{"compound": "amorphous HfO2 slab, bare before O was replaced by 2 F at 5.0 per nm²", "system": "recoil ejection of HfF5 from the surface, outward-normal kick to the whole HfF5 group incl. shared ligands, 1 Hf-F and 4 F-Hf bonds to the surface, Hf 1.87 Å below the highest atom, 1.19 nm² cell, 0 K, single trajectory at 13.05 eV recoil", "method": "r²SCAN molecular dynamics", "remark": "a learned potential made the glass", "F_restoring on HfF5 at t = 17.03 fs [eV/Å]": 5.59, "F_restoring on HfF5 at t = 38.03 fs [eV/Å]": 4.01, "F_restoring on HfF5 at t = 59.03 fs [eV/Å]": 1.69, "F_restoring on HfF5 at t = 82.43 fs [eV/Å]": 1.42, "F_restoring on HfF5 at t = 106.57 fs [eV/Å]": 1.11, "F_restoring on HfF5 at t = 130.6 fs [eV/Å]": 0.79}